First-principles data

Calculations on a neutral Al-on-Ag antisite (next to 4 Ag and 6 Al) in YAg5Al7 in C2 (26-atom cell, from the pure elements) with HSE06 (remark: doubtful: it includes the strain energy of another functional's geometry) yield a formation energy of 0.36 eV.
Calculations on a neutral Sc-on-Ga antisite (site 1 of 3) in Sc4Ga3Ge in Pmm2 (32-atom cell, from the pure elements) with HSE06 (remark: doubtful: it includes the strain energy of another functional's geometry) yield a formation energy of 2.57 eV.